Simulation summary

[r2SCAN+rVV10] clean (111) surface of copper, reaction pyrrole → NC4H4* + H* (by N-H scission), cell footprint 0.88 nm²: Bader charge of the reacting Cu atom at the transition state = 0.09 e, Bader charge of the reacting N atom at the transition state = -1.15 e, Bader charge of the reacting H atom at the transition state = 0.04 e